Simulation summary

CdMgLi2Cl6 (space group R3) by DFT (r2SCAN) => hole eff. mass (ab plane) 3.9 mₑ, c-axis hole mass mh,c 3.1 mₑ
RbPd2S3 (space group R-3m) by DFT (r2SCAN) => hole eff. mass (ab plane) 2.4 mₑ, c-axis hole mass mh,c 5.4 mₑ
Li3MnO4 (space group Pmn21) by r²SCAN+U => c-axis hole mass mh,c 3.7 mₑ, mh* (∥ a) 7.9 mₑ, b-axis hole effective mass 12 mₑ
Cs3ErP2O8 (space group P-3m1) by DFT (r2SCAN) => hole eff. mass (ab plane) 7.3 mₑ, c-axis hole mass mh,c 3.8 mₑ
ZnK3RbSb2 (space group P6_3/mmc) by r²SCAN+rVV10 => hole eff. mass (ab plane) 10 mₑ, c-axis hole mass mh,c 0.87 mₑ
PuEr2Cs2S6 (space group C2/m) by r²SCAN+rVV10 => b-axis hole effective mass 1.4 mₑ, mh* (∥ a) 1.6 mₑ
Sm3Ba3NaSi6O20 (space group Ama2) by DFT (r2SCAN) => c-axis hole mass mh,c 5.4 mₑ
PdAgAsO6 (space group P-31c) by DFT (r2SCAN) => hole eff. mass (ab plane) 2.3 mₑ, c-axis hole mass mh,c 2.1 mₑ
CaLi2GeO4 (space group I-42m) by DFT (r2SCAN) => hole eff. mass (ab plane) 2.8 mₑ, c-axis hole mass mh,c 2.9 mₑ
CsAsH (space group C2/m) by r²SCAN+rVV10 => b-axis hole effective mass 0.36 mₑ, valence-band hole effective mass at an angle of 22° to the reciprocal axis c* 0.65 mₑ, effective mass of holes in the [10−1] direction 1.3 mₑ
BaTcH9 (space group P63/mmc) by DFT (r2SCAN) => hole eff. mass (ab plane) 1.3 mₑ, c-axis hole mass mh,c 0.88 mₑ
CoFeCrO4 (space group Imma) by r²SCAN+U => mh* (∥ a) 1.1 mₑ, b-axis hole effective mass 6.3 mₑ, c-axis hole mass mh,c 21 mₑ